DFT results

We ran DFT-HSE06 on K2Pb2Ge2O7 [P-3] and found that its mean atomic volume is 18.0 Å³/atom.